DFT results

Formula & Case & Theory & Remark & Quadrupole coupling C_Q of ¹⁷O [MHz] & Field-gradient asymmetry η \\
\hline
melt-quenched amorphous InGaZnO4 (quench rate 270 K/ps) & O atom (bonded to 2 Ga and 1 Zn; 3.28 Å from the defect) at interstitial H (charge +1; as a hydroxyl; nearest metals Ga at 2.3 Å, Zn at 2.5 Å, Zn at 2.7 Å, In at 2.8 Å and In at 3.5 Å) & r²SCAN & such values missed their lab check; a learned potential made the glass; includes a lasting rearrangement of the glass & 5.98 & 0.63 \\